Calculated properties

[DFT-PBEsol] ZrTiSi [P4/nmm], (100) surface, 9.4 Å film: N(E) within ~0.2 eV of EF = 1.167 states/eV per atom
[DFT-PBEsol] ScAl5As5Se [P1, no. 1]: cell volume per atom = 18.6 Å³/atom
[DFT-PBEsol] Ta2MoFe [Fm-3m, no. 225] (remark: without LO-TO splitting): highest Γ-point phonon frequency = 263 cm^-1
[SCAN+rVV10] Ba2TiRuO6 [I4/mmm, no. 139], neutral oxygen self-interstitial (O_{i}), 30-site supercell, all Δμ = 0 relative to the elemental phases (remark: doubtful: it includes the strain energy of another functional's geometry): ΔEf = 2.04 eV
[MACE-MPA-0 (machine-learned potential)] Mn2Al [Fmmm, no. 69]: cell volume per atom = 11.7 Å³/atom
[DFT-HSE06] SrCaCu4Al6 [P6/mmm, no. 191] (remark: doubtful: it includes the strain energy of another functional's geometry): E_f = -0.32 eV per atom
[HSEsol] YbNi2Si2 [Fmmm, no. 69]: theoretical electronic band gap = 0.00 eV
[DFT-HSE06] NbPt2 (100) surface [Immm, no. 71], slab thickness = 7.0 Å: theoretical electronic band gap = 0.00 eV
[OFR2] Ag6InAl [P4/mmm, no. 123], platinum dopant on a silver site (Pt_{Ag}) (next to 8 Ag, 2 Al and 2 In), 1 out of 24 (remark: doubtful: it includes the strain energy of another functional's geometry): energy of substitution = -0.82 eV
[DFT-r2SCAN] Mn4CoNi3 [Fmm2] (remark: not the ground state; doubtful): transverse elastic wave velocity in the polycrystal = 3.678 km/s, elastic Debye temperature θD = 563.4 K
[DFT-PBEsol] Co2Pt3 (110) surface [I4/mmm, no. 139], slab thickness = 3.8 Å: γ_surf = 2.51 J m⁻²
[DFT (LDA)] Nb2C [P-3m1, no. 164], zirconium dopant on a niobium site (Zr_{Nb}), 1 out of 18 (remark: doubtful: it includes the strain energy of another functional's geometry): energy of substitution = -0.09 eV
[SevenNet-l3i5 (machine-learned potential)] SrBi2O4 [C2/m, no. 12], phosphorus dopant on an oxygen site (P_{O}) (site 2 of 4), 1 out of 16 (remark: doubtful: it includes the strain energy of another functional's geometry): energy of substitution = 3.72 eV
[DFT-PBEsol] La2Pt2SiGe3 [Amm2]: cell volume per atom = 20.3 Å³/atom
[HSEsol] MgZr3N [Pmmm, no. 47], neutral interstitial boron atom (B_{i}), 30-atom supercell: N(E) within ~0.4 eV of EF = 0.386 states/eV per atom
[r2SCAN+rVV10] CoAuSn6 [R-3, no. 148], nickel dopant on a cobalt site (Ni_{Co}), 1 out of 4: N(E) within ~0.4 eV of EF = 0.429 states/eV per atom
[MACE-MPA-0 (machine-learned potential)] Zr3RhNi2Ga3 (10-10) surface [P-62m, no. 189], slab thickness = 12.0 Å: γ_surf = 1.93 J m⁻²
[DFT-HSE06] thortveitite-type Sc2Ge2O7 [C2/m], Ir substituting for Ge, 1 in 6 (remark: doubtful: the cell isn't fully relaxed): energy of substitution = 5.37 eV
[PET-OMAD-S (machine-learned potential)] Ba2Rh (10-10) surface [P-3m1, no. 164], slab thickness = 15.4 Å: γ_surf = 0.37 J m⁻²
[MACE-MPA-0 (machine-learned potential)] MnRhAs [P63mc, no. 186], neutral rhodium-on-manganese antisite (Rh_{Mn}), 36-site supercell, all Δμ = 0 relative to the elemental phases: ΔEf = -0.25 eV
[rev-vdW-DF2] VSn2Se6 [R-3]: E_f = -0.42 eV per atom
[DFT-HSE06] Pt3Te8 (0001) surface [R-3, no. 148], slab thickness = 7.2 Å: N(E) within ~0.2 eV of EF = 0.319 states/eV per atom
[DFT-r2SCAN] IrNiSi (110) surface [F-43m, no. 216], slab thickness = 11.5 Å: mean NN distance = 2.336 Å, geometric slab thickness excluding atomic radii = 9.613 Å, minimum distance between any two atoms = 2.314 Å
[HSEsol] Hf2TiVO8 [Imm2, no. 44]: theoretical electronic band gap = 2.28 eV